Q: What does r2SCAN meta-GGA give for In$_{3}$Al$_{3}$P$_{2}$As$_{4}$ (P3m1)?
A: The median energy of the optical transitions is 4.494 eV.

Q: What does LDA (VWN) give for Hg$_{2}$SnS$_{2}$Te (I4/mmm)?
A: The calculated band gap is 0.00 eV.

Q: What does DFT (PBEsol) give for Nb$_{2}$SN (P6$_{3}$/mmc) (remark: without LO-TO splitting)?
A: The top optical phonon is 541 cm-1.

Q: What does r2SCAN meta-GGA give for BaBi$_{2}$Al$_{2}$O$_{7}$ (R32) (-3% [0001] uniaxial strain)?
A: The volume is 17.4 Å³/atom.

Q: What does evGW0@r²SCAN give for ordered In$_{0.6}$Al$_{0.4}$P$_{0.6}$Sb$_{0.4}$ (Imm2) (-0.5% [100] uniaxial strain)?
A: The calculated smallest direct gap is 1.249 eV.

Task: estimate the r2SCAN meta-GGA result for Ru$_{2}$Ga$_{2}$Ge (P$\bar{3}$m1) (lattice fixed to that of Co$_{2}$Ga$_{2}$Ge).
Answer: mean distance to the nearest neighbour 2.378 Å and mean distance from the Ru site to its 11 nearest neighbours 2.523 Å

Q: What does HSE12s give for ordered Cs$_{0.5}$Rb$_{1.5}$Cd$_{2}$OTe$_{2}$ (P1)?
A: The calculated band gap is 2.37 eV.

Task: estimate the WC result for Ta$_{4}$N$_{5}$ (I4/m).
Answer: density of states within about 0.2 eV of the Fermi level 0.178 states/eV per atom

Q: What does DFT (PBEsol) give for Mg$_{3}$SnPb$_{2}$As$_{3}$Sb$_{3}$ (Cm)?
A: The shear modulus (Hill average) is 12.04 GPa, the Young's modulus (Hill average) is 32.57 GPa, the Poisson's ratio (Hill average) is 0.352, the longitudinal speed of sound in a polycrystal is 3.159 km/s, the transverse speed of sound in a polycrystal is 1.508 km/s and the elastic Debye temperature is 160.3 K.

Q: What does DFT (PBEsol) give for Fe6PtPdNi2 (P4mm) (-3% biaxial strain in the (001) plane)?
A: The strain normal to the (001) plane is 5.995 %.

Task: estimate the RPA@r²SCAN result for Zr$_{4}$C$_{2}$NO (P2/m).
Answer: energy relative to the Cmmm order -14.33 meV/atom

Q: What does HSE06 hybrid DFT give for ordered In$_{0.2}$Al$_{0.8}$As$_{0.2}$Sb$_{0.8}$ (I$\bar{4}$) (under an applied pressure of 1 GPa)?
A: The lattice constant a is 9.642 Å, the lattice constant c is 6.101 Å, the density is 4.594 g/cm³, the mean distance to the nearest neighbour is 2.579 Å and the mean distance from the As site to its 4 nearest neighbours is 2.479 Å.

Task: estimate the DFT (PBEsol) result for ordered In$_{0.25}$Ga$_{0.75}$P$_{0.25}$Sb$_{0.75}$ (P3m1).
Answer: energy of formation -0.08 eV/atom

Q: What does SevenNet-0 (machine-learned potential) give for YbRuSe$_{3}$ (Pnma) (remark: doubtful: it relaxed to a cell whose proportions differ from the given one's by over 8%)?
A: The shear modulus (Hill average) is 26.19 GPa, the Young's modulus (Hill average) is 70.85 GPa, the Poisson's ratio (Hill average) is 0.353, the longitudinal speed of sound in a polycrystal is 3.692 km/s, the transverse speed of sound in a polycrystal is 1.761 km/s and the elastic Debye temperature is 216.9 K.

Measurements on unstrained GeO2 (rutile, P42/mnm) find a band gap of 4.68 eV.
Q: What does GW (G0W0 from PBEsol) give for α-cristobalite GeO2 (P41212) (-2.4% uniaxial strain along [110])?
A: The calculated band gap is 5.99 eV.

Q: What does HSE06 hybrid DFT give for Cs$_{2}$KSnOF$_{5}$ (I4mm)?
A: The elastic constant C33 is 43.39 GPa, the elastic constant C44 is 14.68 GPa, the Poisson's ratio (Hill average) is 0.269, the longitudinal speed of sound in a polycrystal is 3.385 km/s, the transverse speed of sound in a polycrystal is 1.903 km/s and the elastic Debye temperature is 231.5 K.